First-principles data

PBE0-D3(BJ)//ωB97X-D3(BJ) predicts that gaseous IrF3 (name: iridium trifluoride) (remark: not checked against measurements) has a vertical ionization potential of 11.05 eV and an E(neutral) − E(anion) with both at the neutral equilibrium geometry of 2.45 eV. ωB97M-V//ωB97X-D3(BJ) gives gaseous InH3(PMe3) (name: trihydrido(trimethylphosphine)indium) (remark: not checked against measurements) a vertical ionization potential of 9.31 eV and an IE_ad (cation made up of loosely associated fragments) of 6.92 eV. PBE0-D3(BJ)//ωB97X-D3(BJ) gives gaseous SiH3(tBu) (name: (tert-butyl)silane) (remark: not checked against measurements) a vertical ionization potential of 9.75 eV and an adiabatic ionization energy (AIE) of 8.79 eV. PBE0-D3(BJ)//ωB97X-D3(BJ) predicts that gaseous SiH3(OPh) (name: (phenoxy)silane) (remark: not checked against measurements) has a vertical ionization potential of 8.50 eV and an adiabatic ionization energy (AIE) of 8.15 eV. r²SCAN-D4//ωB97X-D3(BJ) predicts that gaseous SiF4(thf) (name: tetrafluoro(tetrahydrofuran)silicon) (remark: not checked against measurements) has a vertical ionization potential of 10.54 eV and an IE_ad (cation made up of loosely associated fragments) of 9.02 eV. ωB97M-V//ωB97X-D3(BJ) gives gaseous AsOI2 (name: diiodooxoarsenic) (remark: not checked against measurements) a vertical ionization potential of 9.31 eV, an adiabatic ionization energy (AIE) including structural rearrangement of the cation of 8.17 eV and an adiabatic electron affinity of 4.13 eV. PBE0-D3(BJ)//ωB97X-D3(BJ) gives gaseous SnH2(C2H4) (name: (ethylene)dihydridotin) (remark: not checked against measurements) a vertical ionization potential of 8.10 eV, an adiabatic ionization energy (AIE) of 7.65 eV, an adiabatic electron affinity for forming the anion as weakly bound fragments of 0.74 eV and a VDE (fragmented anion, loosely held together) of 1.32 eV. B2GP-PLYP-D3(BJ)//ωB97X-D3(BJ) gives gaseous PtS2 (name: platinum disulfide) (remark: not checked against measurements) a vertical ionization potential of 10.03 eV, an E(neutral) − E(anion) with both at the neutral equilibrium geometry of 3.36 eV, an adiabatic electron affinity of 3.01 eV and an anion vertical electron detachment energy (VEDE) of 3.11 eV. PBE0-D3(BJ)//ωB97X-D3(BJ) predicts that gaseous GaHMe2 (name: hydridodimethylgallium) has a vertical ionization potential of 9.70 eV. r²SCAN-D4//ωB97X-D3(BJ) predicts that gaseous HfF2(NMe2) (name: (dimethylamido)difluorohafnium) (remark: not checked against measurements) has a vertical ionization potential of 7.14 eV, an adiabatic ionization energy (AIE) of 6.87 eV, an E(neutral) − E(anion) with both at the neutral equilibrium geometry of 0.55 eV, an adiabatic electron affinity of 0.56 eV and an anion vertical electron detachment energy (VEDE) of 0.63 eV. ωB97M-V//ωB97X-D3(BJ) predicts that gaseous ZnCpCl (name: chloro(cyclopentadienyl)zinc) (remark: not checked against measurements) has a vertical ionization potential of 9.12 eV, an adiabatic ionization energy (AIE) including structural rearrangement of the cation of 8.55 eV, an adiabatic electron affinity EA_ad (anion undergoes rearrangement) of 0.60 eV and an anion vertical detachment energy (after anion rearrangement) of 2.34 eV. PBE0-D3(BJ)//ωB97X-D3(BJ) predicts that gaseous ReOCl3 (name: trichlorooxorhenium) (remark: not checked against measurements) has a vertical ionization potential of 9.04 eV, an adiabatic ionization energy (AIE) of 8.82 eV, an E(neutral) − E(anion) with both at the neutral equilibrium geometry of 2.30 eV, an adiabatic electron affinity of 2.53 eV and an anion vertical electron detachment energy (VEDE) of 2.87 eV.